Computed values

When Mn replacing Al at the coincidence interface of RhAl(110) with O-terminated α-quartz SiO2(0001) (one solute atom per 1.25 nm², matched at 10:6 surface cells, rotated by 0°, SiO2 strained by 0.9% and -1.1%) is calculated with r2SCAN meta-GGA (remark: not checked against measurements; an idealized interface, with no sites tried inside the SiO2; the partner has distorted; the conductor would break within itself first; the fracture surfaces are metastable; the bare oxygen-rich face may have a lower form), the surface segregation energy of a substitutional solute from bulk RhAl onto the RhAl fracture surface (< 0 when bound) is -0.49 eV.